DFT results

formula, symmetry, case, functional, transverse speed of sound in a polycrystal [km/s], elastic Debye temperature [K], experiment
indium(I) iodide (InI), Cmcm, -, PBEsol, 1.383, 140.6, -
wurtzite ZnO, P63mc, +2.4% biaxial strain in the (0001) plane, PBEsol, 2.697, 394.4, "unstrained ZnO (P63mc): transverse speed of sound = 2.84 km/s (293 K), Debye temperature = 419 K (298 K, from elastic constants, sound velocities)"
ordered ZnS0.5Se0.5, P-4m2, (001) in-plane biaxial strain of -2%, PBEsol, 2.505, 306.1, -
ordered CuAl0.5In0.5Te2, I-4, -, PET-OMAD-S (machine-learned potential), 1.891, 207.0, -
B2NP, P3m1, +1.6% uniaxial strain along [1-100], PBEsol, 7.648, 1214, -
Mg8SnSi3, Pm-3m, -, PBE, 3.943, 458.8, -
ordered Ta0.25Nb0.75RuSb, P-43m, -, PET-OMAD-S (machine-learned potential), 2.491, 311.5, -
ordered BeSe0.25S0.75, P-43m, -, PBEsol, 4.602, 617.1, -
In2GaN3, Immm, -, PBEsol, 3.668, 536.2, -
ordered HfSi0.5Ge0.5S, P-4m2, -, PET-OMAD-S (machine-learned potential), 3.036, 393.8, -
Ag2InGaTe4, I-4, -, PBEsol, 1.637, 173.6, -
ordered Na0.25Li0.75H, Pm-3m, -, PBEsol, 5.699, 874.5, -
BeZnSe2, P-4m2, -, PET-OMAD-S (machine-learned potential), 2.781, 342.1, -
BaAlGeH, P3m1, uniaxial [0001] strain of -1.6%, PBEsol, 2.920, 350.2, -
K3NaMg4Sb4, I4mm, -, PBEsol, 2.102, 222.8, -
ordered Mg0.75Zn0.25O, P4/mmm, (001) in-plane biaxial strain of -1.6%, PBEsol, 5.053, 793.4, -